| Crystal | Case | Theory | Remark | ⁷⁵As nuclear quadrupole coupling constant [MHz] | EFG asymmetry parameter η |
|---|---|---|---|---|---|
| cubic gallium monoarsenide | H–vacancy defect pair (H_i–V_Ga), charge 0, spin 1, about Cs symmetry, nucleus: As with 3 Ga at 2.44 to 2.47 Å, 3.68 Å from the atom with the most spin | HSE | the ground state is unsure; rough, as it's sensitive to the k-mesh | 42.4 | 0.76 |